First-principles data

At the PET-MAD-S 1.6 (machine-learned potential) level, Cs₂GeS₃ [C2/m] shows a Debye temperature derived from elastic moduli of 152.7 K.

According to r²SCAN+rVV10, LaZrAs₂ [R3̄m] has an enthalpy of formation of -1.6 eV atom⁻¹.

According to PBEsol, BaCu₂TiO₃Se [P1] (remark: doubtful) has a directional harmonic mean hole mass ⟨1/mh*⟩⁻¹ of 3.490 mₑ.

According to MACE-MPA-0 (machine-learned potential), AgNi₂Ga [P4/mmm] (remark: without LO-TO splitting) has a highest-frequency Γ mode without LO–TO splitting of 229 cm⁻¹.